NbP in No. 109 by revPBE → average volume per atom 16.1 Å³ per atom
Ag2BiSbO6 in R3 by PBE+D3 (remark: doubtful: the average over energy may be far from the value at the Fermi level itself, and can even change the other way) → D(E) averaged from about 0.2 eV below to about 0.2 eV above EF 0.150 states/eV per atom